Calculated properties

- Rb10Te4S (I4/m): r2SCAN+rVV10 mean atomic volume 48.0 Å³ per atom
- PaLiCl6 (C2/m): r2SCAN+rVV10 mean atomic volume 26.3 Å³ per atom
- NdCe3Na4S8 (R-3m): r²SCAN mean atomic volume 24.8 Å³ per atom
- Rh4Co3O12 (Im-3): r2SCAN+U mean atomic volume 10.4 Å³ per atom
- Cu2CaSi (R3m): r²SCAN mean atomic volume 18.3 Å³ per atom
- GaCu2Ni3 (Cmmm): r²SCAN mean atomic volume 11.2 Å³ per atom
- Zn2Cu2Ca3Si4 (Immm): r²SCAN mean atomic volume 18.8 Å³ per atom
- CoSrP (P4/nmm): r2SCAN+rVV10 mean atomic volume 21.6 Å³ per atom
- IrZr6N (P-1): r²SCAN mean atomic volume 19.4 Å³ per atom
- ordered Cs0.5Na0.5GaCl4 (R-3): r2SCAN+rVV10 mean atomic volume 27.5 Å³ per atom
- Ce2LaGeN5 (I4/mcm): r²SCAN mean atomic volume 13.9 Å³ per atom
- LiMgCrO4 (Cmcm): r2SCAN+U mean atomic volume 10.5 Å³ per atom
- InNi2BiO6 (R3): r2SCAN+U mean atomic volume 11.6 Å³ per atom
- SrZn3In (I4mm): r²SCAN mean atomic volume 22.0 Å³ per atom
- In3AgSc6 (P21/m): r²SCAN mean atomic volume 22.4 Å³ per atom
- ZrRhPdZn (I-4m2): r²SCAN mean atomic volume 15.7 Å³ per atom
- CeBaCs2O4 (P2/m): r²SCAN mean atomic volume 21.5 Å³ per atom
- In2La6ON (Fm-3m): r2SCAN+rVV10 mean atomic volume 26.3 Å³ per atom
- SrP3N6H (P21/c): r²SCAN mean atomic volume 11.7 Å³ per atom
- Y6GeSe5 (C2/m): r²SCAN mean atomic volume 24.3 Å³ per atom
- MnSrF4 (I41/a): r2SCAN+U mean atomic volume 14.7 Å³ per atom
- HgLi2Cl4 (P-42m): r2SCAN+rVV10 mean atomic volume 23.8 Å³ per atom
- Al2AgNaTe4 (I-4): r2SCAN+rVV10 mean atomic volume 31.9 Å³ per atom
- ZnPdRhTi (F-43m): r²SCAN mean atomic volume 14.3 Å³ per atom